Simulation summary

r2SCAN predicts that Sc2IrCu in Fm-3m has an atomic volume of 16.7 A^3/atom.

r2SCAN gives Gd6 Ni2 Sn1 in Immm, #71 an atomic volume of 26.1 A^3/atom.